DFT-PBEsol predicts that trigonal CaZn2P2 in P-3m1, trigonal has a hole mass (harmonic mean over directions) of 0.216 m_e.
DFT (LDA) gives hcp Ru in P63/mmc (at 3 GPa) (remark: without LO-TO splitting) a highest zone-center phonon frequency of 275 cm-1.
When LiAl (NaTl type, Fd-3m) at ambient pressure is measured, the resistivity is 10 μΩ cm (approximate value). DFT-r2SCAN predicts that beta-LiAl in Fd-3m (at 5 GPa) has a phonon-limited resistivity at 300 K of 35 μΩ cm.
DFT-PBE predicts that Nb2GaC MAX phase in P63/mmc, hexagonal has a theoretical band gap of 0.0 eV.